First-principles data

formula	symmetry	system	method	remark	result
triclinic MnS4SiTl2	P-1	-	r²SCAN+rVV10	-	nearest neighbours (Si–S) 2.13 Å; nearest neighbours (Mn–S) 2.41 Å; nearest neighbours (Tl–S) 3.14 Å
Zr3Fe8Si	R3m	-	r²SCAN + spin-orbit coupling	-	magnetic anisotropy constant -0.11 MJ/m³; magnetic anisotropy energy -0.015 meV per magnetic atom
tetragonal BaInSr4	P4/mmm	-	DFT (r2SCAN)	-	field gradient Vzz (Ba) -7.56 ×10²¹ V/m²; field gradient's asymmetry (Ba) 0.00; quadrupole coupling size (Ba) 43.1 MHz; highest NQR line (Ba) 21.6 MHz; field gradient Vzz (In) -6.20 ×10²¹ V/m²; field gradient's asymmetry (In) 0.00
orthorhombic Mg3Nb2O8	Cmce	Nb_i	r²SCAN with HSE06 band edges	-	zero phonon line (electron capture at charge +5) 3.66 eV; relaxation energy (electron capture at charge +5) 0.55 eV; mean phonon energy (electron capture at charge +5) 68 meV; lower bound on the Huang Rhys factor (electron capture at charge +5) 8.0; classical barrier to nonradiative capture (electron capture at charge +5) 4.46 eV; emission peak if radiative (electron capture at charge +5) 3.12 eV
monoclinic CoLa2Si2	C2/m	-	DFT (r2SCAN)	-	mean Bader basin volume (La) 24.2 Å³; mean Bader basin volume (Co) 16.0 Å³; mean Bader basin volume (Si) 23.2 Å³
orthorhombic Ba2N3V	Cmce	N_i, at the defect's most favorable μ limit	r²SCAN with HSE06 band edges	further charges may be stable	formation energy with Fermi level at valence band top (charge +3) 0.84 eV; formation energy with Fermi level at valence band top (charge +2) 0.89 eV
orthorhombic AuCsSe2	Cmcm	197Au Mössbauer effect	r²SCAN+rVV10	-	quadrupole splitting (Au) 2.34 mm/s; field gradient Vzz (Au) 21.3 ×10²¹ V/m²; field gradient's asymmetry (Au) 0.46
N-Nb2O5	C2/m	O vacancy, site 4i at 0.3 0 0.78, in the growth that favours it most	r²SCAN with HSE06 band edges	further charges may be stable; By its imaginary polar vibration the perfect crystal would distort at 0 K, and these numbers are for the undistorted form	formation energy with Fermi level in mid gap -0.48 eV